Compound; Symmetry; Case; Functional; Remark; Result
one Ru atom on free-standing monolayer GaSe with one Se vacancy in the upper face; -; -; rev-vdW-DF2 on r2SCAN+rVV10 geometries; "not checked against measurements; a trap on the path costs more to leave; from below, a trap on the path costs more to leave; the highest hop lies on one face, not in the crossing; assumes that the spin changes freely; leaving the opening costs more"; "through-sheet diffusion barrier from above, starting at the landing site 2.74 eV; energy barrier for penetration through the sheet from below, measured from the landing site 0.07 eV"
homogeneous gas reaction in which Ga(C2H5)3 and SiH2Cl2 swap ligands to yield Ga(C2H5)2Cl and SiH2ClCH2CH3; -; -; ωB97M-V//ωB97X-D3(BJ); not checked against measurements; enthalpy of activation at 298 K (singlet pathway, from separated reactants) 76.8 kJ mol⁻¹
amorphous Si3N4 with 4.3 NH2 and 4.3 NH per nm²; -; dicarbonyl(methylcyclopentadienyl)(nitrosyl)molybdenum adsorbed, 1.16 nm² cell; HSE06-D3(BJ)//r2SCAN+rVV10; "not checked against measurements; one patch of a glass that a learned potential made; the slab has a lower form"; adsorption energy for molecular (undissociated) adsorption, negative if favourable -1.00 eV
pair of neutral Ti and Os atoms in vacuum; -; lowest-lying state found, central collision (b = 0), energy in the centre-of-mass frame; scalar-relativistic CCSD(T); not checked against measurements; "r_min(E = 300 eV) 0.841 Å; r_min(E = 1000 eV) 0.628 Å; r_min(E = 3000 eV) 0.4497 Å"
Mo(110) (clean); -; "band of the rock of CH2 bonded to C and S (mixed with the rock of CH3 bonded to C; one mode per cell) at the reacting site after the step EtSH → SEt* + H* (EtSH dissociates at a bond to H), cell area 1.1 nm²"; rev-vdW-DF2; "not checked against measurements; the product may have lower forms"; absolute IR intensity A per cell (E-field perpendicular to the surface) 0.0 km/mol
quartz (O2Si); P3_221, #154; Ga_{Si}-H_{i} pair, spin magnetic moments of 0 and 1 μB in charge states 0 and -1, respectively; DFT-HSE06; "it has rearranged away from the named sites; one charge is never the lowest (negative U); one vibration describes it poorly; from an extrapolated curve; such barriers missed their lab check, and real ones can be far lower"; "classical barrier for electron capture at charge state 0 (configuration-coordinate diagram) 1.11 eV; ΔE_b for e⁻ capture (Marcus), initial charge state 0 0.46 eV; Marcus hole-capture barrier, q = -1 1.83 eV"
fcc Cu(001) / fcc Ir(001) interface; -; bottom-up sequence, lattice matching 10:9 (surface cells), largest strain 1%, in-plane rotation of close-packed rows 18° per successive crystal; RPBE; "the same calculation in r2SCAN missed its lab check; an idealized interface"; work of adhesion between the lower Cu and the upper Ir 2.92 J/m2
2H-WSe2; P63/mmc; Br on Se's site; DFT-HSE06; -; "shortest Br–W bond length, q = 0 2.60 Å; distance of the Br atom from the lattice site, charge 0 0.12 Å"
Al(ads) on NiAl(110), mixed Al–Ni termination; -; surface cell area 0.94 nm²; RPBE//rev-vdW-DF2; not checked against measurements; "mean formation energy per adsorbate at 1.1 per nm², against Al(s) 0.33 eV; mean formation energy per adsorbate at 12.8 per nm², against Al(s) -0.21 eV"
Pca2₁ HfO2 with Y on 12.5% and Nb on 12.5% of the cation sites; -; fully relaxed, one Hf24Y4Nb4O64 SQS, uniform shift-across (SA) switching path through Pbcm, O passing through the cation planes; DFT-r2SCAN; "the same calculation in r2SCAN+rVV10 missed its lab check; real films switch at far lower fields"; "forward intrinsic coercive field (maximum-slope estimate from the switching path) 16.9 MV/cm; intrinsic switching field from the maximum slope of the energy path, backward 17.2 MV/cm"
amorphous HfAl2O5; -; one H2O molecule, at one cell's bottleneck, centred 1.72 Å from the nearest atom of the undisturbed glass, closest contact H to O 1.45 Å, at the transition state; r2SCAN+rVV10; "a learned potential made the glass; bonds of the glass change; for the intact gas, which may also react with the glass; the gas reacts beyond the saddle"; "highest harmonic eigenfrequency of the guest with the glass immobilised 3230 cm^-1; 2nd highest harmonic frequency from the guest-only partial Hessian 2460 cm^-1; 3rd highest harmonic frequency of the guest (host atoms fixed) 1560 cm^-1; 4th highest harmonic eigenfrequency of the guest with the glass immobilised 1400 cm^-1; 5th highest harmonic eigenfrequency of the guest with the glass immobilised 1250 cm^-1; 6th highest harmonic eigenfrequency of the guest with the glass immobilised 500 cm^-1"
polar orthorhombic (space group No. 29) Hf0.5Zr0.5O2 co-substituted with Y (3.12% of cation sites) and Ga (3.12% of cation sites) plus compensating O-site vacancies (1.56% of O sites); -; cell and ions relaxed to zero stress, single Hf15Zr15YGaO63 SQS cell, single-domain state, 1 along the long axis, 3 along P measured from the fluorite phase; r2SCAN+rVV10; not checked against measurements; "piezoelectric tensor element e33 -1.26 C/m2; piezoelectric tensor element e31 -1.25 C/m2; piezoelectric tensor element e32 -1.45 C/m2; piezoelectric tensor element e15 -0.15 C/m2; piezoelectric tensor element e24 0.74 C/m2"
one Co atom on free-standing monolayer 1H-WS2 with two neighbouring empty S columns; -; where it lands; r2SCAN+rVV10; this method missed its lab check; atom-to-midplane distance of the sheet 1.81 Å
decomposition of surface-bound CH3C(CH)NC(CH3)(O)NC(CH2)CH2 to surface-bound CH3C(CH)NC(CH3)NC(CH2)CH2 and oxygen adatom on Cu(111); -; -; rev-vdW-DF2; not checked against measurements; reaction energy relative to isolated adsorbed species, without coadsorbate interactions -0.64 eV
amorphous In-Ga mixed oxide with a molar In-to-Ga ratio of 3:1; -; "O atom (bonded to 4 In; 3.18 Å from the defect) at interstitial H (charge +1; as a hydroxyl; nearest metals In at 2.5 Å, In at 2.6 Å, In at 2.8 Å, In at 2.9 Å and In at 2.9 Å)"; LAK on r2SCAN geometries; "such values missed their lab check; a learned potential made the glass"; ¹⁷O quadrupolar coupling constant C_Q -2.36 MHz
the product complex of the gas-phase protolysis Rh(Me-amd)(CO)2 + CH3OH → Rh(CH3O)(CO)2 + HMe-amd; -; "singlet; HMe-amd: N,N'-dimethylacetamidine, Me-amd: N,N'-dimethylacetamidinate"; PBE0-D3(BJ)//ωB97X-D3(BJ); not checked against measurements; ΔH_298 with respect to the isolated reactants -43.5 kJ mol⁻¹
the aqueous reaction H2O + GeH2(SiH3)2 → H2 + GeH(OH)(SiH3)2; -; undissociated molecules at 1 mol/L in pure water, no explicit solvent; PBE0-D3(BJ)/SMD//B3LYP-D4; checked against only a few measurements; ΔG_rxn at 25 °C 16.5 kJ mol⁻¹
gas-phase reaction MoOCl2 → MoCl2 + O; -; -; a collision-limit estimate on CCSD(T)//PBE0-D3(BJ) with Lindemann falloff; not checked against measurements; common logarithm of an upper bound to k in s⁻¹ at 300 °C, N2 bath gas at 100 Pa -44.7
CaF2(111); -; reaction Ca* + 2 F* + Al(CH3)3(g) → Ca vacancy + CaF(CH3)(g) + AlF(CH3)2(g) at a top Ca atom (originally bonded to 7 F), 1.52 nm² cell; HSE06-D3(BJ)//r2SCAN+rVV10; r2SCAN+rVV10 missed its lab check on which materials etch; overall ΔE per removed atom 7.05 eV
an O vacancy with added H near the interface of amorphous SiO2 on amorphous InGaZnO4 (model 2); -; 3.4 Å into the amorphous InGaZnO4 from interface 2; DFT-r2SCAN; "one site in one model; the passivant doesn't stay bonded at the defect; its depth differs with its charge; this method missed its lab check"; "d(O-H), q = +3 0.971 Å; harmonic O-H stretch wavenumber, charge state +3 3668 cm^-1; O-H stretching-mode wavenumber including anharmonicity, charge state +3 3484 cm^-1; harmonic ν̃(O–D) for defect charge +3 2670 cm^-1; ν_anh(O-D), charge +3 2572 cm^-1"
amorphous-phase InGaZnO4; -; O atom (bonded to 1 In, 1 Ga and 1 Zn at 1.80 to 2.13 Å), quenched sample no. 7, free of defects; DFT-r2SCAN; "such values missed their lab check; a learned potential made the glass"; "¹⁷O quadrupolar coupling constant C_Q 4.26 MHz; asymmetry η_Q of the quadrupole coupling tensor 0.86"
4H-CSi; P6_3mc, #186; P_{C}-H_{i} pair, 4H polytype, charge +1, spin 1/2, on the hexagonal site of C, about Cs symmetry, nucleus: Si with 3 C at 1.85 Å and 1 P at 2.15 Å, 2.48 Å from the atom with the most spin, mean of 2 alike; DD-PBE0 on HSE06 geometries; this charge is never the stable one; spin density integrated over the atom's Voronoi cell 0.015 electrons
the reaction SiCl3CH3* → SiCl2CH3* + Cl* on Si-terminated ZrSi2(021) (axes c < a < b); -; -; rev-vdW-DF2; "this method missed its lab check; DFT didn't follow the whole path"; "activation barrier relative to the adsorbed reactant 0.30 eV; energy of the activated complex relative to the reactant in the gas phase -0.10 eV"
Zn and Zr co-doped wurtzite GaN (8.33% and 8.33% of cation sites, respectively); -; (0001) layer biaxially strained by -2%, one Ga40Zn4Zr4N48 quasirandom cell, no configurational averaging; DFT (LDA); not checked against measurements; c-axis longitudinal speed of sound under open-circuit conditions 7.80 km s⁻¹